We ran DFT-PBEsol on Ga substituting for Al (site 3 of 3) in Sc6InAl5 [C2/m] (1 in 10) and found that its substitution energy is -0.30 eV. When C$_{N}$ (next to 3 Hf and 3 Mo) in MoZrHfN$_3$ [P6$_3$mc] (1-in-24 replacement) is calculated with DFT-HSE06, the substitution energy is 0.33 eV. We ran MS-B86bl on Pb$_{Sn}$ (9-fold site) in Sn$_4$Rh$_6$La [P$\bar{6}$m2] (1-in-12 replacement) (remark: doubtful: it includes the strain energy of another functional's geometry) and found that its substitution energy is 1.60 eV. We ran r²SCAN+rVV10 on Cu$_{Co}$ (next to 8 Co and 4 Nb) in NiCo$_5$NbTa [P4/mmm] (1-in-20 replacement) (remark: doubtful: it includes the strain energy of another functional's geometry) and found that its substitution energy is -0.83 eV. When Sb$_{Te}$ in SnTe$_2$ [Pa$\bar{3}$] (1-in-16 replacement) is calculated with DFT-r2SCAN, the substitution energy is 0.11 eV. When S$_{Te}$ (site 1 of 3) in Sc$_4$SiTe$_3$ [P2/c] (1-in-12 replacement) is calculated with DFT-HSE06 (remark: doubtful: it includes the strain energy of another functional's geometry), the substitution energy is -1.11 eV. We ran DFT-PBEsol on La$_{Sr}$ in MnSrBaO$_4$ [I4mm] (1-in-4 replacement) and found that its substitution energy is -1.77 eV. When Li$_{Pd}$ in Cu$_3$Pd$_2$ [C2/m] (1-in-12 replacement) is calculated with DFT-HSE06, the substitution energy is -0.19 eV. When Cd substituting for Zn (site 1 of 4) in Ir2AgZn9 [P4/mmm] (1 in 36) is calculated with r²SCAN+rVV10 (remark: doubtful: it includes the strain energy of another functional's geometry), the substitution energy is 0.25 eV. When Al$_{In}$ in InB$_4$P$_5$ [Imm2] (1-in-5 replacement) is calculated with DFT-r2SCAN, the substitution energy is -1.57 eV. We ran DFT-PBEsol on Cu$_{Rh}$ (next to 12 Rh) in Rh$_7$Y [Fm$\bar{3}$m] (1-in-28 replacement) and found that its substitution energy is 0.76 eV. When Zn substituting for Au in CaPd2Au4 [I4/mmm] (1 in 16) is calculated with DFT-HSE06, the substitution energy is -0.49 eV. When W$_{Al}$ in rhombohedral perovskite AlLaO$_3$ (1-in-8 replacement) is calculated with DFT-HSE06 (remark: doubtful: it includes the strain energy of another functional's geometry), the substitution energy is 5.93 eV. When Cd$_{Sn}$ in Sn$_3$Nb$_2$Zr$_3$ [P6$_3$/mcm] (1-in-12 replacement) is calculated with PET-OMat-S (machine-learned potential), the substitution energy is 1.36 eV. We ran r²SCAN+D3(BJ) on Ti$_{Au}$ in auricupride (Cu$_3$Au) (1-in-8 replacement) (remark: doubtful) and found that its substitution energy is 0.20 eV. We ran r²SCAN+SOC on As substituting for S (site 3 of 4) in Cd5HgS4Te2 [P1] (1 in 16) (remark: doubtful: it includes the strain energy of another functional's geometry) and found that its substitution energy is 1.97 eV. We ran PBEsol+D3 on S substituting for N in Sr3NBi [Pm-3m] (1 in 7) (remark: doubtful: it includes the strain energy of another functional's geometry) and found that its substitution energy is -1.39 eV. When Pt$_{Al}$ in B2 AlNi (1-in-16 replacement) is calculated with LAK (remark: doubtful: it includes the strain energy of another functional's geometry), the substitution energy is 0.75 eV. We ran r²SCAN+SOC on Al$_{Mo}$ in AlB2-type MoB$_2$ (1-in-8 replacement) and found that its substitution energy is 0.54 eV. We ran r²SCAN+D3(BJ)-ATM on Ga substituting for B (site 2 of 2) in LiZnBO3 [P-1] (1 in 8) (remark: doubtful: the cell isn't fully relaxed) and found that its substitution energy is 2.82 eV. When Bi$_{As}$ (next to 6 Zr) in Zr$_3$HfSb$_2$As$_2$ [P3m1] (1-in-8 replacement) is calculated with r²SCAN+SOC, the substitution energy is 2.56 eV. We ran DFT-PBEsol on Lu$_{Y}$ (12-fold site) in Y$_4$O [Pm$\bar{3}$m] (1-in-32 replacement) and found that its substitution energy is -0.04 eV. We ran DFT-PBEsol on Ni$_{Pd}$ (site 2 of 3) in SnPd$_4$Ba$_2$Sb$_3$ [C222] (1-in-12 replacement) and found that its substitution energy is 0.70 eV. When Cd$_{Al}$ (3-fold site) in AlGa$_2$N$_2$As [P3m1] (1-in-6 replacement) is calculated with DFT-r2SCAN, the substitution energy is 0.67 eV.